First-principles data

| crystal | space group | method | result |
|---|---|---|---|
| B6P2AsSb3 | #156 | HSE06 hybrid DFT | computed band gap 0.82 eV |
| In4AlP5 | Imm2 | r2SCAN+D3(BJ) | formation energy -0.43 eV/atom |